Computed values

Formula; Space group; Case; Functional; Remark; Result
slab of Al0.25Ga0.75N with SiO2-covered polar faces; -; "O atom (bonded to 2 Si at 1.65 Å with an angle of 141°; 6.2 Å into the amorphous SiO2 from the interface at the metal face (0001) of Al0.25Ga0.75N) in a stack"; r²SCAN ΔSCF on HSE06 geometries; "atoms' shifts narrowly missed their lab check; one small model of the interface"; EB − ⟨EB⟩ for O 1s (average taken inside the amorphous SiO2) 0.19 eV
trifluoroacetylacetone (enol) adsorbed on TiN(111), with a full layer of NH in the places of the next N; -; coverage 1.08 per nm², intact; r²SCAN+rVV10; "not checked against measurements; an idealized termination"; adsorption energy E_ads (negative = exothermic) -0.71 eV
wurtzite Al0.67Sc0.33N containing 12.5 at.% lutetium relative to total cations; -; cell relaxed to zero stress, single Al26Sc16Lu6N48 SQS, all units switched together via the layered hexagonal phase; PBEsol; not checked against measurements; "switching barrier Eb 41.7 meV per formula unit; relative energy of the reversed state (initial state = 0, dopants not redistributed) 4.5 meV per formula unit; Ps along c (ΔP/2) 90.8 μC/cm2"
Rh self-diffusion along the coherent interface of Rh(111) with Ru(0001); -; matched at 1:1 surface cells, rotated by 0°, Ru strained by -0.6% and -0.6%; PBEsol; "the same calculation in r2SCAN missed its lab check; an idealized interface"; "diffusion activation energy along [-101], including any defect formation 4.00 eV; diffusion activation energy along [1-21], including any defect formation 4.00 eV; activation energy difference relative to bulk diffusion, along the easiest direction -0.08 eV"
Ni(100) + 16.7 H/nm² (adsorbed on the bare surface); -; reaction H(g) → H(surface), 0.96 nm² surface cell; RPBE//r²SCAN+rVV10; "r2SCAN+rVV10 missed its lab check; its electronic state is in doubt"; ΔEr averaged over coverage from 0 to this value -2.66 eV
substitutional Ni on the Mo site in freestanding 2H-MoS2 monolayer; -; -; HSE06; such values missed their lab check; "E(-1/-2) - E_VBM 2.58 eV; E_CBM - E(-1/-2) -0.35 eV; CTL (-1/-2) w.r.t. vacuum -3.80 eV"
the gas-phase dissociation MoH2Cl → MoH2 + Cl; -; -; PBE0-D3(BJ)//ωB97X-D3(BJ); not checked against measurements; bond cleavage energy at 0 K 3.91 eV
amorphous In2O3; -; "O atom (bonded to 3 In; 2.76 Å from the defect) at interstitial H (charge +1; as a hydroxyl; nearest metals In at 2.6 Å, In at 2.7 Å, In at 2.8 Å, In at 2.9 Å and In at 3.1 Å)"; r2SCAN; "such values missed their lab check; a learned potential made the glass"; "¹⁷O QCC (C_Q) 2.95 MHz; EFG asymmetry parameter η 0.18"
monoclinic HfO2; P21/c; Rh_{Hf}, charge-state-specific ground-state geometry; HSE06; not checked against measurements; "lowest principal value of the defect elastic dipole, q = -1, Fermi energy at the valence-band maximum (expansion positive) -8.2 eV; second-largest principal value of the elastic dipole tensor Pij at q = -1 with the Fermi level at the valence band edge (positive sign for expansion) -1.2 eV; largest principal elastic dipole component, q = -1, Fermi level referenced to and set at the VBM (positive sign for lattice dilation) 4.9 eV"
a bilayer of MoSSe (Se-Mo-S from the bottom) on MoSe2 in AbA CbC stacking; -; sites lettered from the bottom, anions in capitals, strained to a common lattice; HSE06-D3(BJ) on r²SCAN+rVV10 geometries; "not checked against measurements; sensitive to the layer spacing, which this method didn't relax"; ΔE relative to AbA BaB stacking 35.01 meV per unit cell
reaction cyclo[CH(Si)CHCHCHCH]* → (Cp)* + Si* on Si-terminated tetragonal MoSi2(112); -; -; harmonic transition-state theory on r²SCAN+rVV10//rev-vdW-DF2; the same calculation in rev-vdW-DF2 missed its lab check on barriers; "log10 of the forward rate constant in s⁻¹ at 200 °C 9.1; log10 of the forward rate constant in s⁻¹ at 300 °C 10.0; log10 of the forward rate constant in s⁻¹ at 400 °C 10.7"
nitrogen–mercury neutral-atom pair in isolation; -; lowest state found, repulsive part of V(R), classical collision of moving N with stationary Hg, lab-frame projectile energy; scalar-relativistic r²SCAN; not checked against measurements; "elastic stopping cross section at 107 eV 39.0 eV Å²; elastic stopping cross section at 321 eV 70.4 eV Å²; elastic stopping cross section at 1070 eV 121 eV Å²; elastic stopping cross section at 3209 eV 172 eV Å²"
NbAs; I41md; free-standing 1.18 nm thick (001) film, 8 atomic layers, unlike faces with the top one Nb-terminated, with 8.3 F atoms/nm² adsorbed in an ordered layer on the top face, 300 K, current along the less conductive in-plane <100> axis, by projection on atomic spheres; r2SCAN; -; "proportion of the total ballistic conductance G_bal in the fluorine adlayer 1.3 %; fraction of the ballistic conductance carried by layer 1 from the top (Nb) 22.5 %; fraction of the ballistic conductance carried by layer 2 from the top (As) 2.2 %; fraction of the ballistic conductance carried by layer 3 from the top (Nb) 19.1 %; fraction of the ballistic conductance carried by layer 4 from the top (As) 2.6 %; fraction of the ballistic conductance carried by layer 5 from the top (Nb) 14.8 %"
gas-phase reaction NH3 + SiF(OSiH3)3 → HF + Si(NH2)(OSiH3)3; -; "second reactant: a molecular model of a fluoride; surface modeled: silica"; PBE0-D3(BJ)//ωB97X-D3(BJ); not checked against measurements; ΔHr(T = 298 K) 78.0 kJ mol⁻¹
amorphous InGaZnO4; -; "H atom (of a hydroxyl; nearest O at 1.042 and 1.43 Å; its O has Ga at 1.84 Å (which has 4 O), In at 2.12 Å (5 O)) at interstitial H (charge +1; as a hydroxyl; nearest metals Ga at 2.3 Å, In at 2.7 Å, In at 2.8 Å, Ga at 2.8 Å and In at 3.0 Å)"; r2SCAN; "such values missed their lab check, which had only other elements; a learned potential made the glass"; "²H quadrupole coupling C_Q (eQV_zz/h) 0.117 MHz; EFG asymmetry parameter η 0.15"
amorphous indium-zinc oxide (1:3 In:Zn); -; O atom (bonded to 1 In and 3 Zn at 1.96 to 2.14 Å), defect-free quenched configuration #2; r2SCAN; "such values missed their lab check; a learned potential made the glass"; "¹⁷O QCC (C_Q) -1.35 MHz; EFG asymmetry parameter η 0.81"
conversion of [Cu(H2O)6]²⁺ to [Cu(NH3)(H2O)4]²⁺ in water with uptake of one NH3 and loss of 2 H2O; -; -; ωB97M-V/SMD//B3LYP-D4 with 12 explicit outer waters; "this method missed its lab check; the method's mean absolute error on like measurements is 1.8 log units"; "log10 of the complex formation constant at 25 °C 7.1; ΔG°_rxn(25 °C) -40.5 kJ mol⁻¹"
Al dopant on the Hf site at the 180° (010) domain wall in orthorhombic Pca2_1 HfO2; -; defect at (0, 0, 0) of the nonpolar prototype cell, charge state -1, one per 53 Å² of a wall that preserves the tetragonal pattern and polar-layer registry and moves with each O staying in its cation tetrahedron; PBEsol on r²SCAN+rVV10 geometries; not checked against measurements; pristine-wall migration barrier for the same area of wall 0.234 eV
gaseous BiPh3; -; name: triphenylbismuth; ωB97X-D3(BJ); -; ZPVE 7.452 eV
gas-phase electron-impact dissociative ionization W(CO)2(NH3) + e⁻ → NH3⁺ + W(CO)2 + 2e⁻; -; -; PBE0-D3(BJ)//ωB97X-D3(BJ); not checked against measurements; thermochemical onset at 0 K 11.51 eV
GaP; -; Sb_{P}, defect charge q = 0, n_def = 1 × 10^20 cm^-3, T = 300 K, RTA solution; r²SCAN + T-matrix and Boltzmann transport; this method missed its lab check; "phonon frequency at 50% thermal conductivity accumulation 1.6 THz; phonon mean free path ℓ at which the normalised accumulated κ is 50% 420 nm"
α-cristobalite SiO2 cut along the (101) plane and hydroxylated to 4.9 Q³ Si–OH groups per nm²; -; "etch step (*O)3HfF + H2O(g) → (*O)2HfF(OH)···*OH (H2O adding across the Hf-O back bond; Hf in place of the reacting Si atom), 1.63 nm² surface cell"; HSE06-D3(BJ)//r²SCAN+rVV10; r2SCAN+rVV10 missed its lab check on barriers; "activation energy Ea with respect to the adsorbed reactant state 0.85 eV; E(TS) − E(separated reactants) -0.16 eV; ΔE‡_rev 0.13 eV"
polar orthorhombic (Pca21) HfO2 with Co on 6.25% of the cation sites and compensating vacancies on 3.12% of the O sites; -; stress-free, one quasi-random Hf30Co2O62 cell, uniform polarization reversal with oxygen crossing the cation planes, through Pbcm; LDA; "the same calculation in r2SCAN+rVV10 missed its lab check; real films switch at far lower fields"; "intrinsic coercive field from the maximum slope of the switching path, forward 16.7 MV/cm; Ec,int from the path's maximum slope, backward direction 16.8 MV/cm"
Hf0.5Zr0.5O2:Ga (Pca2₁, 6.25% cation-site substitution, 1.56% of O sites vacant for charge balance); -; (111) thin film, -1% epitaxial strain, one Hf15Zr15Ga2O63 SQS supercell, lowest unconstrained path found for ferroelectric switching of 32 f.u.; HSE06 on r²SCAN+rVV10 geometries; -; theoretical Eg (at the transition state) 5.1 eV
OH-terminated a-MoO3 (4.1 OH/nm²) as a model for molybdenum native oxide; -; reaction MoOCl4 → MoOCl3* + Cl*, cell footprint 1.46 nm², gas pressure set to 10 Pa; transition-state theory on ωB97M-V//r²SCAN+rVV10; "r2SCAN+rVV10 missed its lab check on sticking probabilities; from a constrained structure, not a true saddle; one patch of a glass that a learned potential made; with estimated vibrations"; "Arrhenius parameter Ea for the rate constant from the adsorbed state at 250 °C 0.74 eV; base-10 logarithm of the unimolecular rate constant from the adsorbed state in s⁻¹ at 250 °C 5.3; lg(k_rev/s⁻¹), T = 250 °C 6.1; log10 of forward reaction events per site per second at 250 °C, disregarding the reverse reaction -0.2"
CHCCHC_ad → 2 CHC_ad on Ru(10-11); -; -; rev-vdW-DF2; -; "carbon–carbon distance in the transition structure (bond being broken) 2.36 Å; magnitude of the imaginary frequency at the transition state in the rigid-slab approximation 92 cm⁻¹; q_ads(TS), net Bader charge -1.25 e; ΔE_ZPE‡ for the forward reaction -0.10 eV"
polar o-Hf0.5Zr0.5O2 with 6.25% of the cations replaced by Si; -; (111) thin film, in-plane biaxial strain -1%, one Hf15Zr15Si2O64 quasirandom supercell, homogeneous ferroelectric switching along the polar/spacer layer-exchange path; HSE06 on r²SCAN+rVV10 geometries; "not checked against measurements; may be too low, as this method's own top may lie elsewhere; another path to the same state is lower"; switching barrier Eb 21.5 meV per formula unit
near-interface regular oxygen atom, a-HfO2 on a-InGaZn4O7; -; 0.9 Å into the amorphous InGaZn4O7 from interface 2, total charge +1, reaction: O-H → H on another O, sought towards the channel's middle; HISS + transition-state theory with a kT/h prefactor; "one path at one site in one model; not checked against measurements"; "common logarithm of the forward rate coefficient in s⁻¹, with zero-point correction, at 125 °C 10.9; common logarithm of the forward rate coefficient in s⁻¹, with zero-point correction, at 400 °C 11.9; log10 k_−1 (k_−1 in s⁻¹, reverse step, ZPE-corrected) at 125 °C 8.5; log10 k_−1 (k_−1 in s⁻¹, reverse step, ZPE-corrected) at 400 °C 10.5"
VSi2; P6222; Cu_{V}; r2SCAN; not checked against measurements; "ΔEf relative to the most stable Cu site (V-rich limit set by E_f = 0 for a native defect) 2.79 eV; ΔEf relative to the most stable Cu site (Si-rich limit set by E_f = 0 for a native defect) 0.00 eV; relative formation energy of Cu (most stable site = 0) at chemical potentials midway between the two limits 0.16 eV"
W native oxide, modeled as a-WO3 with 4.1 OH/nm²; -; "tricarbonyl(trimethylenemethane)ruthenium adsorbed on a full inhibitor layer of trimethoxy(propyl)silane (bound by Si(nPr)(OMe)3 + H* → SiC5H13O2* + CH4O; 2.0 per nm²), cell footprint 1.46 nm², gas pressure set to 10 Pa"; transition-state theory on HSE06-D3(BJ)//r²SCAN+rVV10; "not checked against measurements; one patch of a glass that a learned potential made; with estimated vibrations"; log10(equilibrium coverage) of the molecularly adsorbed species at 250 °C, as a fraction of sites and with reactions neglected -8.9
otherwise hydrogen-saturated 2×1 silicon (001) surface; -; "band of the Ge-B stretch of BH2 bonded to Ge and Si (mixed with the Si-B stretch of BH2 bonded to Ge and Si; motion of the slab's own bonds; one mode per cell) at the reacting site after the step B2H6(g) → BH3* + BH3(g) (at the two atoms of one dimer (bare Si and bare Ge)), cell area 2.4 nm²"; PBEsol; "not checked against measurements; the product may have lower forms"; infrared intensity per cell for polarization perpendicular to the surface 1.2 km/mol
wurtzite Zn0.67Mg0.33O containing 8.33 at.% beryllium relative to total cations; -; cell and ions relaxed to zero stress, one Zn28Mg16Be4O48 SQS cell, single ferroelectric domain; LDA; not checked against measurements; "second-order elastic constant C11 220 GPa; second-order elastic constant C12 128 GPa; second-order elastic constant C13 115 GPa; second-order elastic constant C33 212 GPa; second-order elastic constant C44 46 GPa"